Computed values

r2SCAN predicts that a complex of tantalum on the hafnium site and barium on the hafnium site (TaHf–BaHf) in monoclinic HfO2 in P2_1/c (energetically preferred configuration in each charge state) (remark: not checked against measurements) has a lowest principal value of the elastic dipole (positive if it expands the crystal) (charge -1, Fermi level at the valence band top) of 13.2 eV, a middle principal value of the elastic dipole (positive if it expands the crystal) (charge -1, Fermi level at the valence band top) of 23.0 eV and a highest principal value of the elastic dipole (positive if it expands the crystal) (charge -1, Fermi level at the valence band top) of 32.6 eV.
r2SCAN gives a complex of a missing oxygen atom and tungsten on the hafnium site (VO–WHf) in ZrHfO4 in Pc (chemically ordered alloy, most stable configuration at every charge state) (remark: the supercell may bias an open shell's anisotropy; not checked against measurements) a lowest principal value of the elastic dipole (positive if it expands the crystal) (charge +3, Fermi level at the valence band top) of -10.3 eV, a middle principal value of the elastic dipole (positive if it expands the crystal) (charge +3, Fermi level at the valence band top) of -2.7 eV and a highest principal value of the elastic dipole (positive if it expands the crystal) (charge +3, Fermi level at the valence band top) of 5.0 eV.
HSEsol predicts that a complex of an interstitial copper atom and tin on the silicon site (Cu_i–Sn_Si) in α-quartz SiO2 (energetically preferred configuration in each charge state) (remark: not checked against measurements) has a lowest principal value of the elastic dipole (positive if it expands the crystal) (charge +1, Fermi level at the valence band top) of 0.8 eV, a middle principal value of the elastic dipole (positive if it expands the crystal) (charge +1, Fermi level at the valence band top) of 2.5 eV and a highest principal value of the elastic dipole (positive if it expands the crystal) (charge +1, Fermi level at the valence band top) of 8.9 eV.
r2SCAN gives a complex of zinc on the gallium site and iron on the gallium site (ZnGa–FeGa) in GaN (energetically preferred configuration in each charge state) (remark: not checked against measurements) a lowest principal value of the elastic dipole (positive if it expands the crystal) (charge -1, Fermi level at the valence band top) of 2.2 eV, a middle principal value of the elastic dipole (positive if it expands the crystal) (charge -1, Fermi level at the valence band top) of 2.2 eV and a highest principal value of the elastic dipole (positive if it expands the crystal) (charge -1, Fermi level at the valence band top) of 4.5 eV.
HSE06 predicts that an interstitial manganese atom (Mn_i) in theta-Al2O3 in C2/m (at the lowest point of the migration energy curve) (remark: the supercell may bias an open shell's anisotropy; not checked against measurements) has a lowest principal value of the elastic dipole (positive if it expands the crystal) (charge +2, Fermi level at the valence band top) of 6.1 eV, a middle principal value of the elastic dipole (positive if it expands the crystal) (charge +2, Fermi level at the valence band top) of 21.2 eV and a highest principal value of the elastic dipole (positive if it expands the crystal) (charge +2, Fermi level at the valence band top) of 34.2 eV.
r2SCAN predicts that interstitial Au in rutile SnO2 in P42/mnm (in the lowest form on its migration path) (remark: not checked against measurements) has a lowest principal value of the elastic dipole (positive if it expands the crystal) (charge +1, Fermi level at the valence band top) of 12.8 eV, a middle principal value of the elastic dipole (positive if it expands the crystal) (charge +1, Fermi level at the valence band top) of 18.2 eV and a highest principal value of the elastic dipole (positive if it expands the crystal) (charge +1, Fermi level at the valence band top) of 33.3 eV.
r2SCAN predicts that a complex of a missing nitrogen atom and scandium on the aluminum site (VN–ScAl) in AlN (energetically preferred configuration in each charge state) (remark: not checked against measurements) has a lowest principal value of the elastic dipole (positive if it expands the crystal) (charge -1, Fermi level at the valence band top) of 0.5 eV, a middle principal value of the elastic dipole (positive if it expands the crystal) (charge -1, Fermi level at the valence band top) of 10.0 eV and a highest principal value of the elastic dipole (positive if it expands the crystal) (charge -1, Fermi level at the valence band top) of 14.2 eV.
r2SCAN gives a vacancy of C next to a vacancy of Si in 4H-SiC in P63mc (in its lowest form at each charge) (remark: the spin is unsure; not checked against measurements) a lowest principal value of the elastic dipole (positive if it expands the crystal) (charge 0) of -4.7 eV, a middle principal value of the elastic dipole (positive if it expands the crystal) (charge 0) of -4.4 eV and a highest principal value of the elastic dipole (positive if it expands the crystal) (charge 0) of 4.7 eV.
HSE06 predicts that a complex of a missing nitrogen atom and fluorine on the nitrogen site (VN–FN) in c-BN (at the lowest point of the migration energy curve) (remark: the pair may not be bound; a rival form or path lies close; not checked against measurements) has a lowest principal value of the elastic dipole (positive if it expands the crystal) (charge +3, Fermi level at the valence band top) of 8.6 eV, a middle principal value of the elastic dipole (positive if it expands the crystal) (charge +3, Fermi level at the valence band top) of 9.4 eV and a highest principal value of the elastic dipole (positive if it expands the crystal) (charge +3, Fermi level at the valence band top) of 10.0 eV.